DFT results

At the r²SCAN level, strontium magnesium telluride (Sr4MgTe5) (space group R-3m) shows a density of 4.769 g/cm³, a mean distance to the nearest neighbour of 3.256 Å, a lattice constant a of 4.630 Å, a lattice constant c of 56.98 Å and a mean distance from the Sr site to its 6 nearest neighbours of 3.328 Å. According to r²SCAN, LuAuOSe (space group Cmme) has a density of 10.67 g/cm³, a mean distance to the nearest neighbour of 2.381 Å, a lattice constant a of 5.496 Å, a lattice constant b of 5.522 Å, a lattice constant c of 9.577 Å and a mean distance from the Lu site to its 4 nearest neighbours of 2.218 Å. At the r²SCAN level, CaSc2O4 (calcium scandium oxide) (space group Fd-3m) shows a density of 3.457 g/cm³, a mean distance to the nearest neighbour of 2.142 Å, a lattice constant a of 9.068 Å and a mean distance from the Sc site to its 6 nearest neighbours of 2.130 Å. When CaSc2O4 (Pnma) is measured, the density is 3.89 g/cm³. At the HSE06 level, K2Ca2IBr5 (space group P1) shows a density of 2.955 g/cm³, a mean distance to the nearest neighbour of 2.995 Å, a lattice constant a of 7.640 Å, a lattice constant b of 7.786 Å, a lattice constant c of 8.561 Å and a mean distance from Br to its 4 nearest neighbours of 3.144 Å. According to r²SCAN, KIO3 (space group Pmn21) has a density of 3.994 g/cm³, a mean distance to the nearest neighbour of 2.045 Å, a lattice constant a of 6.240 Å, a lattice constant b of 4.448 Å, a lattice constant c of 6.411 Å and a mean distance from K to its 12 nearest neighbours of 3.189 Å. In experiments on KIO3 (monoclinic), the density is 3.93 g/cm³ (305 K). At the r²SCAN level, zinc gallium germanide (Zn4GaGe) (space group Pmmm) shows a density of 7.056 g/cm³, a mean distance to the nearest neighbour of 2.597 Å, a lattice constant a of 3.060 Å, a lattice constant b of 3.964 Å, a lattice constant c of 7.835 Å and a mean distance from the Ge site to its 12 nearest neighbours of 2.834 Å. According to r²SCAN, Ag2CdTiS2Se2 (space group Fmm2) has a density of 4.990 g/cm³, a mean distance to the nearest neighbour of 2.410 Å, a lattice constant a of 8.120 Å, a lattice constant b of 8.345 Å, a lattice constant c of 11.75 Å and a mean distance from the Ti site to its 4 nearest neighbours of 2.344 Å. At the r²SCAN level, AuCu3O2 (space group P2) shows a density of 8.359 g/cm³, a mean distance to the nearest neighbour of 1.874 Å, a lattice constant a of 4.369 Å, a lattice constant b of 4.300 Å, a lattice constant c of 8.885 Å and a β of the conventional cell of 92.80 °. According to r²SCAN, MgScCu4 intermetallic (space group F-43m) has a density of 6.259 g/cm³, a mean distance to the nearest neighbour of 2.611 Å, a lattice constant a of 7.002 Å and a mean distance from the Sc site to its 16 nearest neighbours of 2.936 Å. According to r²SCAN, V2Cu3Zn intermetallic (space group P4/mmm) has a density of 8.018 g/cm³, a mean distance to the nearest neighbour of 2.566 Å, a lattice constant a of 2.566 Å, a lattice constant c of 11.25 Å and a mean distance from the Cu site to its 12 nearest neighbours of 2.595 Å. At the r²SCAN level, Ga2AlB2Sb5 (space group R3m) shows a density of 5.386 g/cm³, a mean distance to the nearest neighbour of 2.446 Å, a lattice constant a of 4.096 Å, a lattice constant c of 50.73 Å and a mean distance from the Sb site to its first shell of neighbours of 2.513 Å. According to r²SCAN, ZrTaHf2 intermetallic (space group Fm-3m) has a density of 12.42 g/cm³, a mean distance to the nearest neighbour of 3.012 Å, a lattice constant a of 6.955 Å and a mean distance from the Hf site to its 8 nearest neighbours of 3.012 Å.